Calculated properties

We ran rev-vdW-DF2//r²SCAN+rVV10 on the ligand transfer F* + HBr → Br* + HF, which hands Br to a top Sc atom (originally bonded to 5 F) on (100) ScF3 at the fivefold site (1.62 nm² slab cell) (remark: r2SCAN+rVV10 missed its lab check on barriers; a higher saddle may lie on the way; a lower path may exist; the saddle covers only a later part of the step; the saddle may be that of another motion) and found that its activation barrier from the start of the path is 0.71 eV and its TS energy relative to separated reactants is -0.09 eV.
When the etch step CH3Cl(g) → CH3 (on 1 P) + Cl (on 1 Ga) (CH3Cl breaking its C-Cl bond) on clean (110) surface of GaP (1.25 nm² slab cell) is calculated with rev-vdW-DF2//r²SCAN+rVV10 (remark: not checked against measurements), the ΔE‡ relative to the adsorbed state is 0.65 eV, the TS energy relative to separated reactants is 0.16 eV, the reverse reaction barrier is 1.81 eV and the overall barrier (largest rise from any state to a later one) is 0.65 eV.
We ran ωB97M-V//r²SCAN+rVV10 on the reaction Ga(C2H5)3(g) → Ga(C2H5)2* + C2H5* (dissociative adsorption; Ga(C2H5)2 goes to the N atom and C2H5 to the In atom) at two bonded surface atoms (bare In and bare N) on clean InN(11-20) (1.40 nm² cell) (remark: r2SCAN+rVV10 missed its lab check on barriers) and found that its transition-state energy relative to the adsorbed state is 0.27 eV, its transition state energy with respect to the isolated reactants is -2.20 eV and its Ea,rev is 0.43 eV.
When the etch step *YF3 + *O + HF(g) + HF(g) → *YF3-F + *O-H + HF(g) (HF splitting its H-F bond over YF3 and O, with a second HF as the proton's relay) on fluorinated bixbyite Y2O3(111), with 9.3 F per nm² (1.94 nm² cell) is calculated with HSE06-D3(BJ)//r²SCAN+rVV10 (remark: not checked against measurements; the surface has many forms, and lower ones may exist), the intrinsic activation barrier (referenced to the adsorbed reactants) is 0.98 eV, the barrier height relative to the separated reactants is -0.36 eV and the reverse activation energy relative to the adsorbed products is 0.58 eV.